First-principles data

dissociation of adsorbed Si<sub>3</sub>H<sub>8</sub> into SiH<sub>3</sub>SiHSiH<sub>3</sub>* and H* on Si-terminated Mo<sub>3</sub>Si(110) bearing 3.7 N(CH<sub>3</sub>)<sub>2</sub> per nm², 1.35 nm² cell / r2SCAN+rVV10//rev-vdW-DF2 (remark: not checked against measurements; the layer rearranges into a higher form than its reference, and a lower one may exist; an adsorbate has partly split; the search may have missed a lower arrangement of the layer) / reaction energy with each species adsorbed separately: -0.57 eV
zircon-type hafnium(IV) silicate, V<sub>O</sub>-mediated N<sub>O</sub> diffusion, path: the lowest for long-range travel along one line, charge -1 / HSE06 (remark: a rival form or path lies close; not checked against measurements) / lowest eigenvalue of the saddle-point elastic dipole tensor relative to the orientation-averaged ground state (positive for lattice expansion): 0.3 eV / ΔP<sub>2</sub> (ΔP<sub>1</sub> ≤ ΔP<sub>2</sub> ≤ ΔP<sub>3</sub>), principal values of the saddle-point elastic dipole minus the orientation-averaged ground-state dipole, positive = expansive: 5.5 eV / ΔP<sub>max</sub>, largest principal elastic dipole of the transition state after subtracting the orientation-averaged ground-state dipole (positive for dilatation of the crystal): 16.0 eV
amorphous Ga-Zn-O with Ga:Zn = 2:1, O atom (bonded to 2 Ga and 1 Zn; 2.54 Å from the defect) at interstitial H (charge -1; as a hydroxyl; nearest metals Ga at 2.3 Å, Zn at 2.4 Å, Ga at 2.5 Å, Ga at 2.5 Å and Zn at 2.7 Å) / HSE06 on r2SCAN geometries (remark: such values missed their lab check; a learned potential made the glass; metals trap two of the electrons; includes a lasting rearrangement of the glass) / oxygen-17 quadrupolar coupling C_Q: 5.44 MHz
clean monoclinic HfO<sub>2</sub> (-111) surface, reaction MeOH → OMe* + H* (dissociative adsorption), 1.31 nm² cell / r2SCAN+rVV10 / TS bond length of the new H-O bond: 1.26 Å / TS bond length of the new O-Hf bond: 2.18 Å / saddle-point distance R(H···O) of the bond broken in the reaction: 1.20 Å / lower bound on the imaginary frequency of the transition state: 703 1/cm
an adlayer of CH3CH(CH2)CH3 on Al-terminated NiAl(100), 1.0 nm² cell / rev-vdW-DF2 (remark: not checked against measurements) / E<sub>f</sub> per adsorbate at 1.0 nm⁻² (average, referenced to CH<sub>4</sub>(g) and H<sub>2</sub>(g)): 1.48 eV / E<sub>f</sub> per adsorbate at 2.0 nm⁻² (average, referenced to CH<sub>4</sub>(g) and H<sub>2</sub>(g)): 1.49 eV / E<sub>f</sub> per adsorbate at 3.0 nm⁻² (average, referenced to CH<sub>4</sub>(g) and H<sub>2</sub>(g)): 1.47 eV / E<sub>f</sub> per adsorbate at 4.0 nm⁻² (average, referenced to CH<sub>4</sub>(g) and H<sub>2</sub>(g)): 1.51 eV / E<sub>f</sub> per adsorbate at 5.0 nm⁻² (average, referenced to CH<sub>4</sub>(g) and H<sub>2</sub>(g)): 1.87 eV
HfZrO4 (Pc), Al on Zr's site next to Y on Zr's site, polar orthorhombic phase, Hf and Zr in alternate (001) planes, charge 0, atom: Y with 7 O at 2.19 to 2.37 Å, part of the defect / HSE06 ΔSCF on r2SCAN geometries (remark: such values missed their lab check, which had only other elements) / ΔE<sub>B</sub>(Y 3d) relative to Y_Hf (q = -1): 0.35 eV
Ge at the Cu(111)/bilayer graphene coincidence interface, one solute atom per 0.66 nm², matched at 12:13 surface cells, rotated by 16.1°, graphene strained by -1.5% and -1.5% / RPBE+D4 (remark: not checked against measurements; an idealized interface, with no sites tried inside the graphene) / ΔE<sub>seg</sub> for the most stable segregation site, bulk Cu substitutional reference (negative = attractive): -0.73 eV
W diffusion along the coincidence interface of Mo(110) with Si-terminated 3C-SiC(111), matched at 6:5 surface cells, rotated by 19.5°, SiC strained by 2.3% and 0.2% / PBEsol (remark: the same calculation in r2SCAN missed its lab check; an idealized interface) / E<sub>segr</sub> vs the solute in its ground-state site in bulk Mo (<0 = bound): 0.00 eV